Simulation summary

Q: What does r2SCAN+U give for sodium nickel oxide (Na2Ni7O14) (P-1)?
A: The total magnetic moment per atom is 0.00 μB/atom.

Task: estimate the DFT (r2SCAN) result for Heusler LiNi2Ge (Fm-3m).
Answer: total magnetic moment per atom 0.00 μB/atom